Simulation summary

## CuInSn (I4mm), at 3 GPa
DFT-r2SCAN results
change in volume: -4.512 %

## ordered Au3Ga0.5Al0.5F6 (R-3m), at 10 GPa
DFT-PBEsol results
change in volume: -8.940 %

## PtSeTe (P3m1), at 2 GPa
PBE+D3(BJ) results
change in volume: -2.495 %

## CdSiAsCl (P3m1), at 2 GPa
rev-vdW-DF2 results
change in volume: -4.779 %

## Zr2Fe2AsI (R3m), at 2.5 GPa
DFT-PBE results
change in volume: -1.764 %

## PbSc2TiO6 (R32), at 3 GPa
DFT-r2SCAN results
change in volume: -2.346 %

## ReFeAs (P-62m), at 10 GPa
DFT-PBE results
change in volume: -3.621 %

## Rb2Te (P63/mmc), at 4.5 GPa
DFT (LDA) results
change in volume: -15.57 %

## Cd3SnS2Te2 (P4/mmm), at 0.5 GPa
DFT-r2SCAN results
change in volume: -0.880 %

## SnTiTe4 (P-3m1), at 1.5 GPa
rev-vdW-DF2 results
change in volume: -4.121 %

## WMoAl10 (P312), at 16 GPa
DFT-r2SCAN results
change in volume: -9.168 %

## ordered Cd0.25Zn0.75Se0.25Te0.75 (P3m1), at 4.5 GPa
DFT-PBEsol results
change in volume: -7.418 %

## HfTaN2 (P-6m2), at 8 GPa
DFT-PBEsol results
change in volume: -2.338 %

## Ge2SnMgO4 (P4mm), at 6 GPa
rVV10 results
change in volume: -13.05 %

## SnMgO2 (P4mm), at 8 GPa
r2SCAN+D3(BJ) results
change in volume: -17.85 %

## Te (C2/m), at 0.5 GPa
DFT-PBEsol results
change in volume: -1.013 %

## CdAuSb (P4/nmm), at 2 GPa
DFT (LDA) results
change in volume: -2.510 %

## Hf2ZrSe6 (P-31m), at 1.5 GPa
PBE+D3(BJ) results
change in volume: -3.781 %

## AlBNAs (P-6m2), at 3 GPa
PBE+D3(BJ) results
change in volume: -7.251 %

## CaCu5-type LaNi5 (P6/mmm), at 16 GPa
DFT-PBEsol results
change in volume: -8.160 %

## ordered Sc0.5Al0.5N (P4/mmm), at 3 GPa
DFT-PBE results
change in volume: -1.361 %

## ordered Mg0.5Zn0.5F2 (I41/amd), at 7.5 GPa
DFT-PBE results
change in volume: -5.696 %

## ordered InTe0.5Se0.5 (P4/mmm), at 6 GPa
DFT-r2SCAN results
change in volume: -9.668 %

## NdFeNi4 (P-6m2), at 4 GPa
DFT-PBEsol results
change in volume: -2.658 %